Simulation summary

Crystal	Case	Method	Remark	Tensile surface stress along the 5.01 Å in-plane lattice vector (compression negative) [N/m]	Tension-positive surface stress at right angles to the cell's 5.01 Å side [N/m]	Shear surface stress along the 5.01 Å cell edge (absolute value) [N/m]
unsupported 6-cation-layer (100) slab cleaved from ferroelectric o-HfO2 (Pca21)	polar axis c, with 1 HF taken up on each face per 25 Å² cell	r²SCAN+rVV10	not checked against measurements	0.23	0.06	2.28